First-principles data

Calculations on the breakup of the free negative ion TiF₃⁻ into TiF₂ and F⁻ fragments with ωB97M-V//ωB97X-D3(BJ) (remark: not checked against measurements) yield a reaction energy for dissociation at 0 K of 4.02 eV.
Calculations on an In atom (bonded to 6 O; 2.94 Å from the defect) at interstitial H (charge +1; as a hydroxyl; nearest metals Zn at 2.3 Å, Zn at 2.5 Å, In at 2.6 Å, Zn at 2.9 Å and In at 2.9 Å) in amorphous InZnO_x (In/Zn = 1/1) with LAK on r²SCAN geometries (remark: such values missed their lab check, which had only other elements; a learned potential made the glass) yield a nuclear quadrupole interaction constant C_Q(¹¹⁵In) of 260 MHz.
With HSE06 hybrid DFT, we obtain for As on Ga's site in zinc-blende GaAs in F-43m (net spin 1 μB at charge +1 and 0 μB at charge 0) (remark: this level is far from its measurements; such values missed their lab check) an emission linewidth at 0 K for electron capture by the +1 charge state of 0.12 eV and a luminescence band width at 0 K for capture of a hole by the defect with charge 0 of 0.12 eV.
Calculations on Cd on C's site in 3C-SiC in F-43m (charge +1, 3 unpaired electrons, no free-carrier scattering, 1e20 defects/cm³) with HSE06 (partly with r²SCAN force constants) + T-matrix and Boltzmann transport (remark: the same calculation in r2SCAN missed its lab check on dopants that give free carriers; the defect's scattering is probably a little low; leaves out scattering by the defect's spin or reorientation; may not be converged in the phonon mesh; from a small supercell, whose images affect the defect strongly) yield a decrease in the lattice contribution to the thermal conductivity at 300 K of 66 % and a defect contribution to the thermal resistivity at 300 K of 3.6 m K/kW.
Calculations on the gas-phase ion-pair formation e⁻ + SnMe2(NMe2) → SnMe(NMe2)⁺ + CH3⁻ + e⁻ with r²SCAN-D4//ωB97X-D3(BJ) (remark: not checked against measurements) yield a reaction threshold energy from thermochemistry at 0 K of 8.62 eV.
Calculations on slip by 1/6[11-2] on (111) in GaN in F-43m (in the glide set, beside an intrinsic fault, as in twinning) with PBEsol on r²SCAN geometries (remark: not checked against measurements) yield a γus (normal relaxation only, referenced to perfect crystal) of 1755 mJ/m² and a γ at the end point of the slip curve, zero at the perfect crystal, atoms relaxed only perpendicular to the slip plane of -47.5 mJ/m².
Calculations on Ge on C's site next to O on C's site in C in Fd-3m (in its lowest form at each charge) with HSE06 hybrid DFT yield a hydrostatic strain-induced shift in formation energy for charge state q = 0 at ΔV/V = -1.5% of 547 meV, a hydrostatic strain-induced shift in formation energy for charge state q = 0 at ΔV/V = +1.5% of -535 meV, a ΔEf at -2% biaxial strain in the (001) plane, lowest-energy defect orientation, q = 0 of 645 meV, a ΔEf at +2% biaxial strain in the (001) plane, lowest-energy defect orientation, q = 0 of -1544 meV, a formation enthalpy change of the defect in charge state 0 with uniaxial loading along [110] to -1% strain, preferred orientation of 68 meV and a formation enthalpy change of the defect in charge state 0 with uniaxial loading along [110] to +1% strain, preferred orientation of -497 meV.
Calculations on F_i in a-In-Ga-Zn-O (In:Ga:Zn = 10:1:1) (at a site where it rests at charge -1 as a fluoride ion, with F bonded to Zn at 1.98 Å, In at 2.22 Å, In at 2.54 Å, Fermi level at the conduction band minimum, against ½F2) with DD-PBE0 (remark: a learned potential made the glass; not checked against measurements; one site in one model) yield an E^f (q = -1) of -3.29 eV.